Computed values

1. monoclinic O4 Se1 V1 in P21/c, in the ferromagnetic phase: r2SCAN volume 12.9 Å³ per atom
2. orthorhombic BaSrTi2O6 (BST 50/50) in Amm2, uniaxial strain ε = +0.75% along [001]: LDA (remark: doubtful) hole mass (harmonic mean over directions) 1.211 m_e
3. PbSnO2 in P4mm, +0.5% uniaxial strain along [110]: rev-vdW-DF2 lattice constant a 3.930 Å, lattice constant c 4.923 Å, density 7.816 g/cm³, mean distance to the nearest neighbour 2.261 Å, shortest distance from Sn to its first shell of neighbours 2.227 Å, longest distance from Sn to its first shell of neighbours 2.227 Å
4. monoclinic Bi1 Cu3 In1 Ni3 in Pm, +1% equibiaxial strain in (001): LDA theoretical band gap 0.00 eV
5. monoclinic Al1 Ga1 In2 O6 in Cm, -0.75% equibiaxial strain in (001): PBEsol lattice constant a 12.83 Å, lattice constant b 3.178 Å, lattice constant c 6.000 Å, density 5.847 g/cm³, mean distance to the nearest neighbour 1.871 Å, shortest distance from O to its first shell of neighbours 1.765 Å
6. orthorhombic Ba2 Cl2 Co1 O6 Se2 in Pnnm, uniaxial strain ε = -1% along [010]: PBEsol net magnetic moment 0.23 μB per atom
7. tetragonal Cu1 Li2 Na1 Se4 Ti1 in P-42m, at 1 gigapascals: HSE06 theoretical band gap 2.57 eV
8. tetragonal PbTiO3 in P4mm: GW (G0W0 from PBE) theoretical band gap 3.57 eV
9. monoclinic ordered Hf0.25Ti0.75O2 in Cm: PBEsol theoretical band gap 2.89 eV
10. cubic Bi1 Ca6 N2 Sn1 in Fm-3m: PET-OMat-S (machine-learned potential) volume 23.6 Å³ per atom
11. monoclinic ordered Sn0.5Si0.5O2 in P21, at the lattice parameters of GeSiO4: PBE hole mass (harmonic mean over directions) 2.212 m_e
12. tetragonal Al1 Mg2 O6 Ta1 in P4/mmm: MACE-MPA-0+D3(BJ) (machine-learned potential) (remark: without LO-TO splitting) highest zone-center phonon frequency 819 cm⁻¹